- CuZnP4O12 in C2/c: DFT-r2SCAN bulk modulus B 67 GPa
- HfZr3C3N in R3m: DFT-r2SCAN resistivity × MFP, worst axis 34.9 ×10⁻¹⁶ Ω m²
- ordered Hf0.75Zr0.125Ti0.125 in Amm2: DFT-r2SCAN ε″ (interband, 0.5 eV) 18, ε″ (interband, 0.75 eV) 37, ε″ (interband, 1 eV) 43, ε″ (interband, 1.25 eV) 32, ε″ (interband, 1.5 eV) 29, ε″ (interband, 2 eV) 28
- Ba2SeBr2 in R-3m: DFT-r2SCAN r²SCAN energy gap without spin-orbit interaction 3.54 eV
- SrCPH6I3 in Pm: DFT-r2SCAN mean Bader atomic volume of strontium 20.6 Å³, mean Bader atomic volume of carbon 14.5 Å³, mean Bader atomic volume of phosphorus 8.9 Å³, mean Bader atomic volume of hydrogen 8.7 Å³, mean Bader atomic volume of iodine 58.1 Å³
- KCdAs in P4/nmm: r²SCAN+rVV10 electron effective mass 0.12 m_e
- CmTlPo2 in R-3m: r²SCAN+rVV10 formation enthalpy -0.91 eV per atom
- CsTaV2O8 in P21/m: DFT-r2SCAN hole effective mass along the b axis 7.3 m_e, effective hole mass 11° away from the [101] direction 12 m_e, effective hole mass 23° away from the [10−1] direction 29 m_e
- Pd6AuTe in Fm-3m: DFT-r2SCAN (remark: metallic, and in good metals electrons carry most of the heat) B/G 4.93, longitudinal sound velocity vL 4.06 km/s, transverse elastic wave velocity vt 1.62 km/s, average speed of sound 1.84 km/s, characteristic Debye temperature Θ 217 K, minimum lattice thermal conductivity 0.64 W m⁻¹ K⁻¹
- Ba3CuIn2 in C2/c: DFT-r2SCAN 5p-projected electron count per Ba site in the occupied bands 6.0, normalized first moment of the occupied Ba 5p projected density of states about EF -14.35 eV, 3d-projected electron count per Cu site in the occupied bands 9.8, normalized first moment of the occupied Cu 3d projected density of states about EF -2.74 eV, 5s-projected electron count per In site in the occupied bands 1.5, normalized first moment of the occupied In 5s projected density of states about EF -5.30 eV
- La3Co2B2N3 in I4/mmm: DFT-r2SCAN 2p-projected electron count per B site in the occupied bands 2.2, normalized first moment of the occupied B 2p projected density of states about EF -3.84 eV, 2p-projected electron count per N site in the occupied bands 3.9, normalized first moment of the occupied N 2p projected density of states about EF -2.91 eV
- Ti6Rh5Pd in Immm: DFT-r2SCAN net spin moment 0.00 Bohr magnetons per atom
- LaY2RhAl3Si2 in Amm2: DFT-r2SCAN modulus of rigidity (G) 65.0 GPa, modulus of elasticity in tension 159 GPa, Poisson's ratio 0.22, ρ 5.07 g/cc, bulk modulus of elasticity 94.4 GPa, universal anisotropy index A^U 0.54
- La2PdSn2 in C2/m: DFT-r2SCAN 5d-projected electron count per La site in the occupied bands 2.0, normalized first moment of the occupied La 5d projected density of states about EF -2.13 eV, 4f-projected electron count per La site in the occupied bands 0.2, normalized first moment of the occupied La 4f projected density of states about EF -1.54 eV, 4d-projected electron count per Pd site in the occupied bands 9.3, normalized first moment of the occupied Pd 4d projected density of states about EF -3.16 eV
- ReSi2O3(PO4)3 in P-1: r²SCAN with spin–orbit coupling spin splitting of the valence band 0.00 meV, VB spin-splitting coefficient α 0.00 eV Å, conduction band spin-splitting energy 0.00 meV, conduction-band spin-splitting coefficient α 0.00 eV Å
- CuZn2Ga in P4/mmm: DFT-r2SCAN real part of the relative permittivity at 633 nm -12, imaginary permittivity ε″ at 633 nm 17